Simulation summary

According to HSE06 fit to orders, trigonal BaAg<sub>2</sub>MnV<sub>2</sub>O<sub>8</sub> (space group P-3, No. 147) (transition: either) has a mean-field magnetic transition temperature from exchange constants fitted to HSE06 energies of spin configurations of 3.0 K, a θ<sub>CW</sub> (HSE06, fit to magnetic configurations) of 3 K and a spin-wave bandwidth (HSE06, total-energy mapping) of 0.000 meV.